| Formula | Symmetry | System | Functional | Remark | Result |
|---|---|---|---|---|---|
| pristine AlN(10-10) | - | ordered monolayer of the sulfonic acid C18H38O3S (R-SO3H → RSO3* + H*, R = octadecyl, H* on a surface anion), 2.59 molecules per nm², 2 per cell | rev-vdW-DF2 | this kind of calculation missed its lab check; such changes were mostly too negative | coating-induced work function change Δφ from the vacuum level shift under flat-band conditions -0.31 eV |
| β-Si3N4(0001) with 6.0 NH2 and 6.0 NH per nm² | - | intact adsorbed BuOH, coverage 0.67 per nm² | r2SCAN on r2SCAN+rVV10 geometries | - | adsorbate-induced VL shift vs. the surface before adsorption 0.18 eV |
| hafnium zirconate | Pc, #7 | defect pair of Si on the Hf site and the O vacancy, on the O site with 2 Hf + 2 Zr neighbours at a mean 2.19 Å, net spin 1 μB at charge +1 and 0 μB at charge 0, in a metastable form at charge 0 | r2SCAN meta-GGA | one charge is never the lowest (negative U); such values missed their lab check | ΔE_rel at q = +1, initial geometry q = 0 0.82 eV; Huang–Rhys factor S for relaxation in charge state +1 from the geometry of charge state 0 21; effective phonon energy at charge +1, +1/0 configuration coordinate 31 meV; ΔE_rel at q = 0, initial geometry q = +1 0.74 eV; Huang–Rhys factor S for relaxation in charge state 0 from the geometry of charge state +1 19; effective phonon energy at charge 0, +1/0 configuration coordinate 30 meV |
| rutile tin(IV) oxide | - | Hg on the Sn site, net spin 1 μB at charge +1 and 2 μB at charge 0 | HISS | such values missed their lab check | 0 K emission peak width (FWHM) for capture of a CBM electron by the +1 charge state 0.62 eV |
| an O vacancy near the interface of amorphous Al2O3 on amorphous SiO2 | - | 4.7 Å into the amorphous SiO2 from interface 1, at a site bonded to 2 Si | HSE06 hybrid DFT | one site in one model; its rebonding leaves an atom further out short of a bond; this method missed its lab check; includes rebonding | mass-weighted distortion ΔQ (+2/0) 20.1 amu^½ Å |
| elementary step Ir(CH2CHCH2)(CO)3* + O* ⟶ Ir(CH2CCH2)(CO)3* + OH* on O-precovered Ir(211) at 7.7 O per nm² | - | 1.82 nm² cell | harmonic transition-state theory on rev-vdW-DF2 | this method missed its lab check on clean surfaces' barriers; an adsorbed state may be short-lived; it may split as it lands; the barrier may be too high, as the path starts above the reactants' lowest state; may be too fast, as any rise to the separated fragments isn't counted | log₁₀(k1/s⁻¹), forward step, per site with θ = 1 for each adsorbed reactant, T = 200 °C -5.8; log₁₀(k1/s⁻¹), forward step, per site with θ = 1 for each adsorbed reactant, T = 300 °C -2.6; log₁₀(k1/s⁻¹), forward step, per site with θ = 1 for each adsorbed reactant, T = 400 °C -0.4 |
| hexagonal lanthanum sesquioxide | P-3m1, #164 | defect pair of Zr on the La site and a native O interstitial, charge +2, spin 1/2, about C1 symmetry, nucleus: La with 8 O at 2.30 to 2.88 Å, 2.88 Å from the atom with the most spin | r2SCAN on HSE06 geometries | - | net unpaired spin inside the atomic Voronoi polyhedron -0.004 electrons |
| amorphous In-Ga-Zn oxide (In:Ga:Zn = 3:2:1) | - | Ga atom (bonded to 4 O; 3.75 Å from the defect) at an O vacancy holding one H (charge -1; as H on metal; the missing O was bonded to 2 In and 1 Ga; nearest metals Ga at 1.9 Å, In at 2.3 Å, In at 2.3 Å, In at 3.3 Å and In at 3.5 Å) | r2SCAN meta-GGA | not checked against measurements; a learned potential made the glass; it may ionize in a larger cell; metals trap two of the electrons, and in HSE06 such forms are almost never as stable as charge +1; without the cell's charged background, about 0.2 eV higher per unit of positive charge; with the core hole its sign may differ | initial-state contribution to the Ga 1s binding energy shift from the average over Ga atoms in the defect-free film -0.44 eV; initial-state Ga 1s core-level shift (CLS) from the same atom's binding energy in the pristine structure 0.02 eV |
| NH2 adsorbed on Ru(10-15) precovered with 1.2 chd per nm² | - | 1.69 nm² cell, chd: 1,3-cyclohexadiene | rev-vdW-DF2 | - | minimum adsorbate–surface N–Ru distance 2.08 Å; max. N-H bond length (adsorbate) 1.03 Å |
| gaseous WFCl3 | - | name: trichlorofluorotungsten | binary-encounter-Bethe (BEB) theory on G0W0 levels//ωB97X-D3(BJ) | not checked against measurements | ionization rate constant Kiz for Maxwellian electrons at Te = 2 eV 3.9e-16 m³/s; ionization rate constant Kiz for Maxwellian electrons at Te = 3 eV 3.2e-15 m³/s; ionization rate constant Kiz for Maxwellian electrons at Te = 5 eV 2.1e-14 m³/s; ionization rate constant Kiz for Maxwellian electrons at Te = 10 eV 1.1e-13 m³/s |
| substitutional CH on the Se site in freestanding single-layer 1T-HfSe2 | - | - | rev-vdW-DF2 | depends on the cell's size; a lower bound, as the guest's own compounds aren't counted; not checked against measurements | charge-neutral formation energy, Hf-rich limit, C from graphite, H from the H2 molecule 0.58 eV; charge-neutral formation energy, Se-rich limit, C from graphite, H from the H2 molecule 2.49 eV |
| layered hexagonal GaN alloyed with Mg and Hf (8.33% and 8.33% of the cation sublattice, respectively), flat layers imposed | - | clamped to the wurtzite phase's (0001) plane at +2% biaxial strain, one quasi-random Ga40Mg4Hf4N48 cell | r2SCAN+rVV10 | not checked against measurements | unit-cell dimension a 3.293 Å; c-axis lattice parameter 4.791 Å |
| low-density a-InGaZnO4 (ρ = 5.24 g/cm³) | - | O atom (neighbours Zn at 2.00 Å (which has 4 O), In at 2.05 Å (5 O), In at 2.14 Å (5 O), Zn at 2.18 Å (4 O)), defect-free, quenched sample 8, 1 eV broadening, energy scale calibrated to ZnO's measured peak | r2SCAN with half a core hole | not checked against measurements; a learned potential made the glass | O K-edge XANES peak height (absolute cross section, peak 1 of 3) 0.87 Mb; O K-edge XANES peak height (absolute cross section, 2nd of 3 peaks) 1.08 Mb; O K-edge XANES intensity at the top of peak 3 of 3 (as a cross section) 0.46 Mb |
| amorphous Ga-Zn oxide (Ga:Zn = 2:1) | - | O atom (bonded to 2 Ga and 1 Zn; 3.56 Å from the defect) at interstitial H (charge -1; as a hydroxyl; nearest metals Ga at 2.4 Å, Ga at 2.6 Å, Ga at 2.8 Å, Ga at 2.9 Å and Ga at 3.1 Å) | HSE06 on r2SCAN geometries | such values missed their lab check; a learned potential made the glass; metals trap two of the electrons | oxygen-17 quadrupolar coupling C_Q 6.07 MHz |
| m-hafnium(IV) oxide | - | defect pair of Ca on the Hf site and Si on the Hf site, charge -1, spin 1/2, about C1 symmetry, nucleus: Hf with 7 O at 2.02 to 2.33 Å, 3.54 Å from the atom with the most spin | HSE06 hybrid DFT | this charge is never the stable one; the isotropic part lacks core polarization | A_iso(¹⁷⁷Hf) -9.70 MHz; axial part (A∥ − A_iso)/2 of the ¹⁷⁷Hf hyperfine tensor 0.70 MHz |
| amorphous In-Ga oxide (In:Ga = 1:1) | - | In atom (bonded to 5 O; 3.56 Å from the defect) at an O vacancy (charge +2; the missing O was bonded to 1 In and 2 Ga; nearest metals Ga at 2.1 Å, In at 2.3 Å, Ga at 2.4 Å, Ga at 3.0 Å and In at 3.5 Å) | r2SCAN meta-GGA | not checked against measurements; a learned potential made the glass; without the cell's charged background, about 0.2 eV higher per unit of positive charge; with the core hole its sign may differ | initial-state contribution to the In 1s binding energy shift from the average over In atoms in the defect-free film 0.37 eV; initial-state In 1s core-level shift (CLS) from the same atom's binding energy in the pristine structure 0.01 eV |
| SiH3N(CH3)2 adsorbed on Co/Si-terminated CoSi(100) precovered with 13.7 Si per nm² | - | 1.17 nm² cell | RPBE//rev-vdW-DF2 | the same calculation in rev-vdW-DF2 missed its lab check on clean surfaces | chemisorption or physisorption energy (negative if bound) -0.04 eV |
| hexagonal titanium carbosilicide | P6_3/mmc, #194 | O hopping between interstitial positions, at rest O takes a site of C and pushes that atom out, in the fastest direction, within the (001) plane, under 1 bar each of H2O and H2, as if the solution stayed dilute and no compound formed | r2SCAN + harmonic transition-state theory | not checked against measurements; the lowest interstitial has a host atom off its site, which may take a high barrier to reach; reaching this path from the most stable site may cost more; beyond the dilute limit, so only a formal value | base-10 logarithm of the permeability in atoms per meter per second at 100 °C 10.1; base-10 logarithm of the permeability in atoms per meter per second at 400 °C 14.7; base-10 logarithm of the permeability in atoms per meter per second at 800 °C 17.0 |
| In-Ga-O in the amorphous phase (In:Ga at. ratio 2:1) | - | O atom (neighbours In at 2.03 Å (which has 4 O), In at 2.04 Å (4 O), In at 2.12 Å (6 O); 1.82 Å from the defect) at an O vacancy (charge +2; the missing O was bonded to 3 In and 1 Ga; nearest metals In at 2.3 Å, Ga at 2.4 Å, In at 2.5 Å, In at 3.2 Å and Ga at 3.5 Å) | r2SCAN meta-GGA | not checked against measurements; a learned potential made the glass; without the cell's charged background, about 0.2 eV higher per unit of positive charge; with the core hole its sign may differ | initial-state contribution to the O 1s binding energy shift from the average over O atoms in the defect-free film 0.66 eV; initial-state O 1s core-level shift (CLS) from the same atom's binding energy in the pristine structure 0.77 eV |
| h-boron nitride | P6_3/mmc, #194 | defect pair of Al on the B site and antisite B on the N sublattice, at the measured lattice, charge -1, spin 1/2, about Cs symmetry, nucleus: N with 3 B at 1.46 to 1.59 Å and 1 Al at 2.05 Å, 2.86 Å from the atom with the most spin | HSE06 hybrid DFT | - | ¹⁴N principal hyperfine coupling constant (smallest in magnitude) 1.71 MHz; ¹⁴N HFC principal value Aii (second largest in magnitude) 1.80 MHz; largest-magnitude principal component of the nitrogen-14 hyperfine interaction 2.83 MHz; core-polarization contribution to the ¹⁴N isotropic hyperfine coupling constant -0.20 MHz |
| In-Ga-O in the amorphous phase (In:Ga at. ratio 3:1) | - | Ga atom (bonded to 4 O; 3.25 Å from the defect) at interstitial H (charge -1; as H on metal; nearest metals Ga at 1.7 Å, In at 2.3 Å, Ga at 2.9 Å, Ga at 3.2 Å and In at 3.3 Å) | LAK on r2SCAN geometries | such values missed their lab check; a learned potential made the glass; usually not the lowest form at this charge; the sign means little, as η is near 1 | C_Q(⁷¹Ga) -20.5 MHz |
| cubic hafnium(III) nitride | Fm-3m, #225 | Cl hopping between interstitial positions, at rest Cl takes a site of N and pushes that atom out, at the highest saddle for diffusion in three dimensions, Cl next to 4 N and 4 Hf, host N displaced off the lattice sites | r2SCAN meta-GGA | - | QTAIM atomic charge q(Cl) -0.80 e; volume of the Cl atom's Bader basin 13.5 Å3 |
| 2H-tungsten(IV) sulfide | - | W vacancy, net spin 1 μB at charge -1 and 2 μB at charge -2 | DD-r2SCAN | the spin is unsure; an unsure charge correction; such values missed their lab check | ΔE_rel at q = -1, initial geometry q = -2 0.06 eV; Huang–Rhys factor S for relaxation in charge state -1 from the geometry of charge state -2 3.1; effective phonon energy at charge -1, -1/-2 configuration coordinate 19 meV; ΔE_rel at q = -2, initial geometry q = -1 0.05 eV; Huang–Rhys factor S for relaxation in charge state -2 from the geometry of charge state -1 2.9; effective phonon energy at charge -2, -1/-2 configuration coordinate 18 meV |
| cubic Y2O3 | Ia-3 | Zr on Y's site, charge 0, spin 1/2, on the Y site with 6 O at a mean 2.28 Å, about C3 symmetry, nucleus: Y with 6 O at 2.24 to 2.34 Å, 3.81 Å from the atom with the most spin, mean of 3 alike | HSE06 hybrid DFT | hardly checked against measurements for such a metal; the isotropic part lacks core polarization | smallest-magnitude principal component of A(⁸⁹Y) 0.06 MHz; yttrium-89 principal hyperfine coupling of intermediate magnitude -0.25 MHz; largest-magnitude principal component of A(⁸⁹Y) -3.40 MHz |
| In-Ga-Zn oxide (amorphous, 2:1:2 metal atomic ratio) | - | O atom (bonded to 3 In and 1 Zn at 2.03 to 2.41 Å), defect-free, quenched sample 6 | HSE06 on r2SCAN geometries | such values missed their lab check; a learned potential made the glass | oxygen-17 quadrupolar coupling C_Q 2.25 MHz |
| tetragonal (P42/nmc) ZrO2 with Ge on 6.25% of the cation sites and Ti on 6.25% of the cation sites | - | stress-free, one quasi-random Zr28Ge2Ti2O64 cell | r2SCAN+rVV10 | this method missed its lab check | average low-frequency dielectric constant at constant strain 43.3; lowest principal low-frequency permittivity at constant strain, electronic plus ionic 18.7; middle principal static relative permittivity at fixed strain 48.9; highest principal static relative permittivity at constant strain 62.2 |
| breakdown of NH2NH already adsorbed on platinum (111) into NH2* and NH* | - | - | rev-vdW-DF2 | not checked against measurements | ΔrE for separately adsorbed species -0.77 eV |
| wurtzite GaN | P63mc | Mn on Ga's site next to O on N's site, charge +1, spin 2, about Cs symmetry, nucleus: Mn with 3 N at 1.93 to 1.94 Å and 1 O at 2.15 Å, part of the defect and with the most spin | PBEsol on HSE06 geometries | not checked against measurements | ⁵⁵Mn NQCC (eQV_zz/h) 59.4 MHz |
| single Ca atom on freestanding monolayer 1H-WSe2 with an O_Se substitutional defect in the upper face | - | - | rev-vdW-DF2 on r2SCAN+rVV10 geometries | not checked against measurements; assumes that the spin changes freely | through-sheet diffusion barrier from above, starting at the landing site 4.68 eV; penetration barrier from below, relative to the landing site 3.65 eV |
| SiO2/GaN (polar faces) | - | Ga atom (bonded to 2 N at 1.86 to 1.88 Å and 1 O at 1.91 Å; 1.8 Å from the defect's centre; 1.0 Å into the GaN from the interface at the Ga face (0001) of GaN) at an N vacancy (charge +3; 1.3 Å into the GaN from the interface at the Ga face (0001) of GaN) in a stack | PBEsol ΔSCF on HSE06 geometries | atoms' shifts narrowly missed their lab check; one small model of the interface; includes a wider rearrangement of the stack; atoms move off their sites; a final state kept from drawing electrons into an empty level | Ga 2p final-state shift vs. the average peak position in the interior of the pristine GaN 0.10 eV |
| GaMe3 adsorbed on TiN(111), with a full layer of F in the places of the next N | - | coverage 1.08 per nm², intact | r2SCAN+rVV10 | not checked against measurements; an idealized termination | E_slab+ads − E_slab − E_ads,free -0.48 eV |
| aqueous Ga-O scission with the HF/H3O⁺ pair as the etchant (GaF2(H2O)-OGa(OH)2(H2O) cluster for Ga2O3) | - | 3 further explicit waters, etchant at 1 mol/L, its parts already together, a path on which the metal first binds the new group | LC-ωPBE-D3(BJ)/SMD//B3LYP-D4 | this method missed its lab check; the change with temperature is unreliable; the metal has fewer neighbors than in many solids, so may react far more easily than its film; the metal may hold too few waters; ωB97M-V's barriers on metals are below measured ones; forms with a further bridge, which can be much lower, were left out | log10(k_Eyring/s⁻¹) per bond at 80 °C with 1 mol/L pre-associated etchant 6.0 |